Simulation summary

AgScHfS4 in Imma by r2SCAN+SOC (remark: The undoped crystal's own electrons and holes change the coefficient by 10 μV/K or more up to 10¹⁸ per cm³ at 900 K, and the second set's often at heavier doping and lower temperature too. Those values hang on the gap, and on giving electrons and holes the same relaxation time. r2SCAN usually makes a gap too narrow. HSE06 gives these bands a gap of 1.55 eV) => ratio of electrical conductivity to relaxation time at 600 K without doping 0.00034 ×10¹⁸ per Ω m s, ratio of electrical conductivity to relaxation time at 900 K without doping 0.017 ×10¹⁸ per Ω m s
tetragonal LiErO2, positive charge carriers (holes) by r2SCAN+SOC => thermopower at 900 K for a doping level of 1e+18 cm⁻³ 828 uV/K, thermopower at 900 K for a doping level of 1e+19 cm⁻³ 630 uV/K, thermopower at 900 K for a doping level of 1e+20 cm⁻³ 431 uV/K, thermopower at 900 K for a doping level of 1e+21 cm⁻³ 233 uV/K
Al1 Mn1 Pt1 Ti1 in F-43m by r2SCAN => one-dimensional rms displacement of Ti atoms at 0 K 0.038 angstrom, one-dimensional rms displacement of Mn atoms at 0 K 0.037 angstrom, one-dimensional rms displacement of Pt atoms at 0 K 0.027 angstrom, one-dimensional rms displacement of Al atoms at 0 K 0.046 angstrom
As1 Ca3 P1 in P21/c by HSE06 => ε_inf 7.40, refractive index n 2.72, optical anisotropy Δn 0.076, below-gap reflectance 0.214, electronic dipole polarizability 21.4 Å³ per formula unit
O7 Rb6 Si2 in P21/c, electrons in the conduction band by HSE06+SOC => thermopower at 300 K for a doping level of 1e+18 cm⁻³ -384 uV/K, thermopower at 300 K for a doping level of 1e+19 cm⁻³ -196 uV/K, thermopower at 300 K for a doping level of 1e+20 cm⁻³ -59 uV/K
silicon dioxide (SiO2) in P21/c by r2SCAN => minimum Si–O interatomic distance 1.61 angstrom
Cd1 Mg1 S2 in P3m1, positive charge carriers (holes) by HSE06+SOC => thermopower at 300 K for a doping level of 1e+18 cm⁻³ 580 uV/K, thermopower at 300 K for a doping level of 1e+19 cm⁻³ 384 uV/K, thermopower at 300 K for a doping level of 1e+20 cm⁻³ 207 uV/K, thermopower at 300 K for a doping level of 1e+21 cm⁻³ 67 uV/K
arsenopyrite-type rhodium diphosphide, electrons in the conduction band by r2SCAN+SOC (remark: The undoped crystal's own electrons and holes change the coefficient by 10 μV/K or more up to 10¹⁹ per cm³ at 600 K and up to 10²⁰ at 900 K, and the second set's often at heavier doping and lower temperature too. Those values, of which some even have their sign reversed, hang on the gap, and on giving electrons and holes the same relaxation time. r2SCAN usually makes a gap too narrow. HSE06 gives these bands a gap of 0.81 eV) => thermopower at 300 K for a doping level of 1e+18 cm⁻³ -583 uV/K, thermopower at 300 K for a doping level of 1e+19 cm⁻³ -386 uV/K, thermopower at 300 K for a doping level of 1e+20 cm⁻³ -199 uV/K, thermopower at 300 K for a doping level of 1e+21 cm⁻³ -79 uV/K